At the r²SCAN+U level, ZnCoF6 (R-3) shows a Bader partial charge averaged over Zn sites of 1.60 e, a Bader partial charge averaged over Co sites of 2.02 e and a Bader partial charge averaged over F sites of -0.60 e.
At the r²SCAN+rVV10 level, Pb2O(OH)I (C2/m) shows a Bader partial charge averaged over Pb sites of 1.30 e, a Bader partial charge averaged over O sites of -1.26 e, a Bader partial charge averaged over H sites of 0.56 e and a Bader partial charge averaged over I sites of -0.64 e.
At the DFT-r2SCAN level, HfSnGe2O7 (C2) shows a Bader partial charge averaged over Hf sites of 2.76 e, a Bader partial charge averaged over Sn sites of 1.53 e, a Bader partial charge averaged over Ge sites of 2.51 e and a Bader partial charge averaged over O sites of -1.33 e.
According to r²SCAN+rVV10, AuSbSe (Pca2_1) has a Bader partial charge averaged over Au sites of -0.28 e, a Bader partial charge averaged over Sb sites of 0.70 e and a Bader partial charge averaged over Se sites of -0.41 e.
At the DFT-r2SCAN level, La2MnGe3 (Pmm2) shows a Bader partial charge averaged over La sites of 1.45 e, a Bader partial charge averaged over Mn sites of 0.07 e and a Bader partial charge averaged over Ge sites of -0.99 e.
According to r²SCAN+rVV10, Tl3Pu2TiSe6 (C2/m) has a Bader partial charge averaged over Tl sites of 0.55 e, a Bader partial charge averaged over Pu sites of 1.69 e, a Bader partial charge averaged over Ti sites of 1.62 e and a Bader partial charge averaged over Se sites of -1.11 e.
According to DFT-r2SCAN, LaAc3N4 (Cmmm) has a Bader partial charge averaged over La sites of 1.83 e, a Bader partial charge averaged over Ac sites of 1.93 e and a Bader partial charge averaged over N sites of -1.90 e.
According to r²SCAN+rVV10, Np2H2I3Cl (P3m1) has a Bader partial charge averaged over Np sites of 1.81 e, a Bader partial charge averaged over H sites of -0.60 e, a Bader partial charge averaged over I sites of -0.57 e and a Bader partial charge averaged over Cl sites of -0.71 e.
According to DFT-r2SCAN, C49 TiSi2 (Cmcm) has a Bader partial charge averaged over Ti sites of 1.25 e and a Bader partial charge averaged over Si sites of -0.63 e.
At the DFT-r2SCAN level, Zr3In7 (C2/m) shows a Bader partial charge averaged over Zr sites of 1.08 e and a Bader partial charge averaged over In sites of -0.46 e.
According to r²SCAN+U, CoSnF4 (C2) has a Bader partial charge averaged over Co sites of 1.56 e, a Bader partial charge averaged over Sn sites of 1.60 e and a Bader partial charge averaged over F sites of -0.79 e.
According to DFT-r2SCAN, RbLiTiS3 (C2/c) has a Bader partial charge averaged over Rb sites of 0.83 e, a Bader partial charge averaged over Li sites of 0.90 e, a Bader partial charge averaged over Ti sites of 1.84 e and a Bader partial charge averaged over S sites of -1.19 e.